Simulation summary

crystal & case & theory & remark & core-level Si 2p3/2 binding energy (from the vacuum level of the adsorbate-free surface, calibrated to one measured line) [eV] & core-level Si 2p3/2 binding-energy shift (relative to the substrate's own line) [eV] \\
\hline
clean β-Si3N4(0001) surface & surface Si atom (bonded to 3 N, and to N of the adsorbate; 0.2 Å below the adsorbate-free surface's top heavy atom; one of 3 alike) beside intact adsorbed Hf(NMe2)4, coverage 0.67 per nm² & PBEsol ΔSCF on r2SCAN+rVV10 geometries & its lab check passed, but had no case like this; the surface is metastable, as it has a lower form; partly dissociated, with a bond stretched by over 18% & 106.97 & 0.24 \\